DFT results

crystal & system & method & remark & standard reduction potential on the SHE scale [V] \\
\hline
aqueous half-reaction [Fe(CN)6]³⁻ + e⁻ ⇌ [Fe(CN)6]⁴⁻ & ligand, in any protonation state: cyanide & PBE0-D3(BJ)/SMD//B3LYP-D4 with 12 explicit outer waters & the method's mean absolute error on like measurements is 0.19 V & 0.44 \\